Calculated properties

With optB86b-vdW, we obtain for Hf2Pt2ZnHg in C2/m (+0.8% biaxial strain in the (001) plane) a mean density of states in a window of roughly ±0.2 eV centred on E$_{F}$ of 0.406 states/eV per atom.

Calculations on ZrAuCu$_{4}$ in F-43m ((111)-plane biaxial strain: -0.8%) with r2SCAN+SOC yield a mean density of states in a window of roughly ±0.2 eV centred on E$_{F}$ of 0.533 states/eV per atom, an elastic strain energy of 1.703 meV/atom and an average of the two in-plane principal stresses (tension taken as positive) of -2.512 GPa.

With r2SCAN, we obtain for Au$_{3}$Zn$_{2}$Al in Cmmm (under 7.5 GPa pressure) a mean density of states in a window of roughly ±0.2 eV centred on E$_{F}$ of 0.195 states/eV per atom.

Calculations on ScRhNiCu in F-43m with HSE06 yield a mean density of states in a window of roughly ±0.2 eV centred on E$_{F}$ of 0.264 states/eV per atom, a mean Fermi velocity ⟨v$_{F}$⟩ of 7.085 10⁵ m/s, a G$_{VRH}$ of 47.55 GPa, a Hill-averaged Young's modulus of 128.9 GPa, a stiffness matrix element C11 of 179.6 GPa and a stiffness matrix element C12 of 133.9 GPa.

Calculations on Zn5SeTe4 in R-3m with optB86b-vdW (remark: doubtful) yield a mean density of states in a window of roughly ±0.2 eV centred on E$_{F}$ of 0.405 states/eV per atom.

With LDA, we obtain for Ti$_{3}$Ir$_{2}$Pt in P4/mmm ((001)-plane biaxial strain: -2.4%) a mean density of states in a window of roughly ±0.2 eV centred on E$_{F}$ of 0.984 states/eV per atom, an elastic strain energy of 19.22 meV/atom and an average of the two in-plane principal stresses (tension taken as positive) of -8.831 GPa.

Calculations on ZrCoNiSi$_{2}$ in I-4m2 (under uniaxial strain of +2% in the [001] direction) with PBEsol yield a mean density of states in a window of roughly ±0.2 eV centred on E$_{F}$ of 0.770 states/eV per atom, a highest spin moment of any atom of 0.000 μB, an elastic strain energy of 2.692 meV/atom and a longitudinal stress in uniaxial tension (+) or compression (−) of 3.359 GPa.

Calculations on gamma′-TiCo$_{3}$ ((110)-plane biaxial strain: +2.4%) with BLYP+SOC yield a mean density of states in a window of roughly ±0.2 eV centred on E$_{F}$ of 1.198 states/eV per atom, a highest spin moment of any atom of 1.100 μB and a maximum absolute site-resolved orbital moment m$_{orb}$ of 0.061 μB.